{"formula": "SrCaAl4O8", "sg": "Pm", "xc": "AM05", "volume [Å3/atom]": 11}
{"formula": "CuGaSTe", "sg": "#24", "xc": "PET-OMAD-S (machine-learned potential)", "bulk modulus B [GPa]": 65}
{"formula": "Fr2BaCl4", "sg": "#139", "case": "on the lattice of Fr2PbCl4", "xc": "HISS", "theoretical E_g^dir [eV]": 6.407}
{"formula": "Pb4CdSTe4", "sg": "#166", "case": "-0.8% biaxial strain in the (0001) plane", "xc": "DFT (r2SCAN)", "remark": "without LO-TO splitting", "highest phonon wavenumber at q = 0 (without LO–TO splitting) [1/cm]": 191}
{"formula": "Ba3Se2Te", "sg": "P-3m1", "xc": "DFT (PBEsol)", "directionally averaged hole effective mass (harmonic mean) [m₀]": 0.482, "Voigt–Reuss–Hill shear modulus [GPa]": 20.94, "isotropic Young's modulus in the Voigt–Reuss–Hill (VRH) scheme [GPa]": 52.91, "elastic stiffness coefficient c11 [GPa]": 63.42, "elastic stiffness coefficient c12 [GPa]": 20.30}
{"formula": "Y2C3N6", "sg": "#12", "xc": "DFT (r2SCAN)", "shortest N nearest-neighbour distance [Å]": 1.207, "distance from N to its farthest first-shell neighbor [Å]": 1.240}
{"formula": "LaZrPt2Ge2", "sg": "#164", "xc": "DFT (PBEsol)", "theoretical density [g/cm3]": 10.79, "mean NN distance [Å]": 2.700, "lattice constant a [Å]": 4.363, "lattice constant c [Å]": 7.145, "mean distance d_avg of the 12 nearest atoms from the Zr site [Å]": 2.909}
{"formula": "AgCuZnSiSe4", "sg": "#82", "xc": "DFT (PBEsol)", "bulk modulus B [GPa]": 68}
{"formula": "ScBi5Ga2O2", "sg": "#139", "xc": "DFT (PBEsol)", "remark": "doubtful: the cell and its end members may not have kept one structure", "alloy formation enthalpy from the Pm-3m parent compounds Sc3GaO and Bi3GaO [meV atom⁻¹]": -70.20}
{"formula": "Sc3GaO", "sg": "#221", "xc": "BEEF-vdW", "density of states within about 0.2 eV of the Fermi energy [states/eV per atom]": 0.649}
{"formula": "Cd3Mg2STe4", "sg": "#160", "xc": "DFT (PBEsol)", "Debye temperature Θ_D from the average sound velocity [K]": 175.0}
{"formula": "PbFe2S4", "sg": "#87", "xc": "SevenNet-l3i5 (machine-learned potential)", "remark": "doubtful: it relaxed to a cell whose proportions differ from the given one's by over 8%", "volume [Å3/atom]": 21}
{"formula": "davemaoite (CaSiO3)", "sg": "#221", "xc": "DFT-LDA", "theoretical E_g^dir [eV]": 5.345}
{"formula": "SnPbSi2S6", "sg": "#149", "xc": "r²SCAN+rVV10", "volume [Å3/atom]": 24}
{"formula": "Ag2SiSe3", "sg": "Cmc21", "xc": "hybrid DFT (HSE06)", "volume [Å3/atom]": 25}
{"formula": "Mo2TiTe6", "sg": "C2/m", "xc": "DFT-LDA", "remark": "doubtful", "density of states within about 0.2 eV of the Fermi energy [states/eV per atom]": 0.439}